DFT results

Crystal & Space group & Case & Functional & Remark & Electron work function [eV] \\
\hline
NbPt2 & Immm & (110) surface, 9.1 Å film & DFT-r2SCAN & - & 4.82 \\
Ca2Ni2GaC & Immm & (100)-oriented surface, 8.0 Å film & DFT-PBEsol & - & 3.61 \\
Cu5Ge & Cmmm & (100)-oriented surface, 3.6 Å film & DFT-r2SCAN & - & 4.44 \\
Ti3MoCu2 & P4/mmm & (110)-oriented surface, 4.4 Å film & DFT-HSE06 & - & 4.36 \\
Sc4GaC2Sb & P-6m2 & (11-20)-oriented surface, 6.6 Å film & r²SCAN+SOC & doubtful & 2.88 \\
TiSn4S5Se5 & - & Bi dopant on a S site (site 1 of 5) in a sheet, 1 in 10 & DFT-HSE06 & doubtful & 4.88 \\
MgZrSn & P4/nmm & (001) surface, 7.8 Å film & DFT (LDA) & - & 4.66 \\
La2Ni3Si2 & C2/m & (001)-oriented surface, 17.8 Å film & DFT-HSE06 & - & 3.58 \\
Ba2Sr2Zn & I4/mmm & (001)-oriented surface, 13.4 Å film & DFT-PBEsol & - & 2.63 \\
MgLaSi2 & I41/amd & (110) surface, 7.6 Å film & vdW-DF & - & 3.31 \\
Nb4VIr5 & P4/mmm & (101)-oriented surface, 11.2 Å film & HISS & - & 4.11 \\
ZrNiSi & Imm2 & (100) surface, 7.8 Å film & DFT-PBEsol & - & 4.31 \\